A (11-20)-oriented surface of Pt-Pd-Ni compound PtPdNi2 (No. 166) (4.0 Å film) was studied in PBEsol, where its surface energy per unit area equals 2.24 J/m². Within HSE06, the (100) surface of Ag4Al5 (I4/mmm) (12.8 Å film) is found to have a WF of 4.17 eV. the Mg-Zn-Al compound Mg3Zn9Al2 (No. 71) was studied in MACE-MPA-0 (machine-learned potential), where its cell volume per atom equals 17.0 A^3/atom. Within HSE06, a (110)-oriented surface of V-Au compound VAu3 (No. 129) (4.4 Å film) is found to have a WF of 4.77 eV. Within rev-vdW-DF2, the point defect Rh_Ru in magnesium ruthenium hydride Mg2RuH4 (No. 63) (1 in 8) is found to have a calculated largest eigenvalue gap in the neighborhood of the Fermi level of 0.812 eV and a calculated energy of the lowest unoccupied state relative to the highest occupied state of 0.000 eV. Within PBEsol, the hafnium titanium niobium nitride HfTi2NbN4 (No. 99) is found to have a D(E) averaged from about 0.4 eV below to about 0.4 eV above EF of 0.405 states/eV per atom. Within r2SCAN, the point defect Ru_Hf (15-fold site) in hafnium germanide Hf5Ge3 (No. 193) (1 in 20) is found to have an a-axis length of 7.943 Å, a c-axis length of 5.523 Å, an average distance from the dopant site to its 15 nearest neighbors of 3.173 Å and a lattice volume change on a per-atom basis of -1.113 %. Within mBEEF, a two-dimensional crystal of Ti2SbTe2 (No. 166) (2 layers) is found to have a WF of 4.99 eV. Within r2SCAN, the neutral point defect V_Zr in Zr-Bi compound ZrBi (No. 198) (32-atom cell) is found to have an average outward breathing displacement of the defect's nearest neighbours of -0.004 Å and a largest atomic shift in the host crystal of 0.086 Å. A two-dimensional crystal of YClBr2 (No. 12) (2 layers) was studied in LDA, where its E_vac − E_CBM equals 3.96 eV. The (110) surface of Cs2GeBr6 (Fm-3m) (15.1 Å film) was studied in PBEsol, where its E_vac − E_CBM equals 5.45 eV. Sn4S2OSe3Te2 (No. 6) was studied in r2SCAN (remark: doubtful: it includes the strain energy of another functional's geometry), where its Sn4S3Se3Te2–Sn4O3Se3Te2 mixing energy (Pm endmembers as reference) equals 25.14 meV per atom. Within HSE06, the (010) surface of Sc2Pt4AlSi (Amm2) (3.5 Å film) is found to have a calculated band gap of 0.00 eV. Within r²SCAN+rVV10, a sheet of SiSb2Te4 (R-3m) (2 layers) is found to have a valence band maximum below the vacuum level of 4.54 eV. Within r2SCAN, the point defect Br_Cl in KO2Cl (No. 63) (1 in 8) is found to have a substitution energy E_sub of 0.18 eV. A two-dimensional crystal of tantalum molybdenum rhenium selenide TaMoReSe6 (No. 8) (1 layer) was studied in r²SCAN+rVV10, where its cleavage energy Ecl equals 0.36 J/m². the Ni-Al-Ag-Cu compound Ni12AlAgCu2 (No. 2) was studied in PBEsol (remark: doubtful: it relaxed to a cell whose proportions differ from the given one's by over 8%), where its cell volume per atom equals 11.0 A^3/atom. The (11-20) surface of HfNbWC3 (P3m1) (4.7 Å film) was studied in r²SCAN+D3(BJ), where its surface energy per unit area equals 3.65 J/m². Within r²SCAN+rVV10, the point defect Pb_Sn (next to 4 Si) in Sn3Ge3Si2 (No. 25) (1 in 12) is found to have a substitution energy E_sub of 0.62 eV. Within LDA, a (010)-oriented surface of Mg-Zr-Ni compound MgZrNi2 (No. 38) (10.1 Å film) (remark: doubtful: it includes the strain energy of another functional's geometry) is found to have a surface energy per unit area of 1.90 J/m². Within rSCAN, the neutral point defect N_i in AlB2-type VB2 (No. 191) (24-atom cell, B-rich) (remark: doubtful: it includes the strain energy of another functional's geometry) is found to have a formation enthalpy of 5.08 eV. Within HSE12s, vanadium on the Ti site in Ti-Al compound TiAl2 (No. 194) (1 in 12) is found to have a D(E) averaged from about 0.4 eV below to about 0.4 eV above EF of 0.281 states/eV per atom. Within HSE06, a (010)-oriented surface of iridium antimonide IrSb2 (No. 14) (6.6 Å film) is found to have a valence band maximum below the vacuum level of 4.84 eV. A (10-10)-oriented surface of Ti-V compound Ti5V7 (No. 164) (4.3 Å film) was studied in r2SCAN, where its D(E) averaged from about 0.2 eV below to about 0.2 eV above EF equals 1.557 states/eV per atom.